monoclinic HfO2 in P21/c, C on O's site next to La on Hf's site, charge 0, spin 1/2, on the O site with 4 Hf at a mean 2.20 Å, about C1 symmetry, nucleus: C with 1 O at 1.40 Å, 3 Hf at 2.13 to 2.49 Å and 1 La at 2.56 Å, part of the defect and with the most spin | DD-PBE0 on HSE06 geometries | isotropic ¹³C hyperfine coupling constant 36.8 MHz | dipolar part of the ¹³C hyperfine interaction, (A∥ − A_iso)/2 55.1 MHz | Voronoi spin population of the atom 0.590 electrons
Co/Ir(111) (single adatom, 1.5% biaxial tensile strain) | r2SCAN+rVV10 (remark: this method missed its lab check on metal adatoms; the program warned about an electronic state) | Eb of the adatom relative to the free atom (negative = bound) -4.177 eV
α-cristobalite SiO2(101) with a single-silanol density of 4.9 nm⁻², band of the Si-O stretch of OH bonded to Hf and Si (mixed with the torsion of OH bonded to Si; 2 modes per cell) at the reacting site before the step Hf-O-H* + SiH3(NiPr2) → Hf-O-SiH3* + HNiPr2 (earlier: HfCl4 binds at O-H and loses Cl as HCl, then H2O replaces the grafted group's Cl with OH, releasing HCl (three times)), 1.6 nm² cell | r2SCAN+rVV10 (remark: not checked against measurements) | IR intensity per cell from the dynamic dipole normal to the surface 44 km/mol
InGaZnO4 in P2/m, monoclinic, pair made of a Sn-for-In substitution and a vacancy on the In sublattice, Ga and Zn ordered in rows, charge -1, spin 1/2, on the In site with 6 O at a mean 2.19 Å and the In site with 6 O at a mean 2.19 Å, about C1 symmetry, nucleus: In with 6 O at 2.11 to 2.27 Å, 3.98 Å from the atom with the most spin | r2SCAN on HSE06 geometries (remark: the isotropic part lacks core polarization) | ¹¹⁵In isotropic hyperfine constant -8.38 MHz | anisotropic ¹¹⁵In hyperfine interaction constant b (A∥ = a + 2b) 0.21 MHz
chd adsorbed on Ru(0001) precovered with 1.3 PhEt per nm², 1.59 nm² cell, PhEt: ethylbenzene, chd: 1,3-cyclohexadiene | optB88-vdW//rev-vdW-DF2 (remark: the same calculation in rev-vdW-DF2 missed its lab check on clean surfaces) | binding energy to the surface (negative if bound) -1.92 eV
Pd2Si in P-62m, hexagonal, Ru dissolved, rich limits set by the pure elements or spontaneous vacancies, ignoring other compounds | r2SCAN (remark: this method missed its lab check) | equilibrium activation energy for diffusion by the Pd vacancy mechanism, relative to its most stable site (Pd-rich limit) 2.88 eV | equilibrium activation energy for diffusion by the Pd vacancy mechanism, relative to its most stable site (Si-rich limit) 1.84 eV
(0001)-oriented β-Si3N4 with 6.0 NH2 and 6.0 NH surface species per nm², band of the rock of NH2 bonded to Si (mixed with the bend of CH bonded to two C and Ru; 2 modes per cell) at the reacting site after the step N-H* + Ru(EtCp)(dmpd) → N-Ru(EtCp)* + Hdmpd (dmpd = 2,4-dimethylpentadienyl), 1.5 nm² cell | r2SCAN+rVV10 (remark: not checked against measurements; the product may have lower forms) | IR intensity per cell from the dynamic dipole normal to the surface 41 km/mol
Cd in place of Al at the 180° domain wall on (11-20) in wurtzite AlN, the armchair inversion boundary, charge -1, one defect per 107 Å² of wall, wall moving held flat | r2SCAN+rVV10 (remark: not checked against measurements) | energy barrier for moving the defect-free domain wall over the same wall area 2.042 eV
reaction NH2* + O* → NH* + OH* on Al-terminated Ni2Al3(10-11) | rev-vdW-DF2 | N–H distance in the transition state, breaking bond 1.43 angstrom | H-O bond length in the transition state (forming bond) 1.15 angstrom | magnitude of the imaginary vibrational wavenumber at the saddle point, slab kept rigid 722 cm-1 | net Bader charge of the adsorbate at the transition state -2.49 e | ZPE correction to Ea,fwd -0.13 eV
bare (0001) surface of α-Al2O3, surface O atom (bonded to 3 Al, and to S of the adsorbate; level with the adsorbate-free surface's top heavy atom) beside intact adsorbed SF4, coverage 0.73 per nm² | HSE06 ΔSCF on r2SCAN+rVV10 geometries (remark: its lab check passed, but had no case like this; partly dissociated, with a bond stretched by over 18%; at best metastable, as a reacted form is lower) | O 1s core ionization energy (relative to the vacuum level of the surface with no adsorbate, calibrated using one experimental peak) 536.46 eV | O 1s binding energy shift relative to the substrate peak 1.22 eV
a-InZnO (In:Zn = 1:1), O atom (of those within 4 Å) whose 1s level changes most at an O vacancy (charge +2) | HSE06 ΔSCF on r2SCAN geometries (remark: not checked against measurements; a learned potential made the glass; without the cell's charged background, about 0.2 eV higher per unit of positive charge; some sites aren't minima in HSE06; some sites include a lasting rearrangement of the glass) | ΔBE(O 1s) vs. the defect-free film's O mean, avg. of the 6 sites bonded to 1 In + 3 Zn 0.63 eV
(La, Nb) co-doped monoclinic ZrO2 (P21/c) with 6.25% La and 6.25% Nb on the cation sites, clamped to the polar phase's (001) plane at -2% biaxial strain, in its own lowest orientation, one quasi-random Zr28La2Nb2O64 cell | r2SCAN+rVV10 | mean bond length of lanthanum atoms 2.340 angstrom
Si0.5Ge0.5(100) surface with OH on the dimer Si and H on the dimer Ge, in a zigzag pattern along each row, band of the bend of OH bonded to Si (mixed with the Si-O stretch of OH bonded to Si; motion of the slab's own bonds; one mode per cell), 1.2 nm² cell | rev-vdW-DF2 (remark: not checked against measurements; one random arrangement of the alloy) | IR intensity per cell from the dynamic dipole normal to the surface 19 km/mol
inward diffusion of H at the Mo(100) surface, the most weakly bound atom of an adsorbed layer of 10.1 H atoms/nm² (8 per cell), with the others left on the surface, from its most stable site up to 2.15 Å deep to that 2.15 to 4.3 Å deep, no tunneling | rev-vdW-DF2 + harmonic transition-state theory (remark: not checked against measurements) | log10 k (k in s⁻¹) at 200 °C 9.8 | log10 k (k in s⁻¹) at 300 °C 10.4 | log10 k (k in s⁻¹) at 400 °C 10.8
bare Cu(111), C atom (in C8H13Pt; bonded to 3 H and Pt; one of 2 alike) of the adsorbed product of the step Pt(MeCp)Me3 → Pt(MeCp)Me2* + Me*, coverage 1.14 per nm² | PBEsol ΔSCF on r2SCAN+rVV10 geometries (remark: not checked against measurements; the product may have lower forms) | C 1s XPS chemical shift vs. C bonded to 3 H and Pt in gas-phase (MeCp)PtMe3 (adsorbate-free surface work function added) -0.56 eV
In dangling bond (backed by two P and one O) with Si in place of the In near the interface of Al2O3 on In-terminated InP(001), 0.4 Å into the InP from interface 1, the upper cation-terminated (001) face of InP against Al2O3 | r2SCAN (remark: one site in one model; one charge is only metastable; a nearby site is lower; a lower state of another sort isn't counted; the same calculation in HSE06 missed its lab check) | energy of the 0/-1 transition level relative to the valence-band edge of InP 2.63 eV